DFT results

When the reaction benzotriazole → C6H5N3* (with its ring open) on clean Mo(110) (1.12 nm² surface unit cell) is calculated with r2SCAN+rVV10, the interatomic N–N distance at the TS for a bond that breaks is 1.85 Å, the lower bound on ν_imag of the transition state is 461 cm-1 and the zero-point energy of the transition state less that of the separated reactants is -0.19 eV.